{"formula": "monoclinic hafnium oxide", "sg": "P21/c", "case": "Nb-H pair (Nb_Hf–H_i), defect charge -1, electron spin 1/2, point symmetry ~C1", "xc": "DD-PBE0 on HSE06 geometries", "total net spin on hydrogen atoms [electrons]": -0.01, "total net spin on hafnium atoms [electrons]": 0.04, "total net spin on niobium atoms [electrons]": 0.79, "total net spin on oxygen atoms [electrons]": 0.18}
{"formula": "zircon (ZrSiO4)", "case": "vacancy-H pair (Vac_O–H_i), charge state 0, total spin 1/2, point group approx. Cs", "xc": "DD-PBE0 on HSE06 geometries", "remark": "this charge is never the stable one", "total net spin on hydrogen atoms [electrons]": 0.14, "total net spin on oxygen atoms [electrons]": 0.18, "total net spin on silicon atoms [electrons]": 0.05, "total net spin on zirconium atoms [electrons]": 0.63}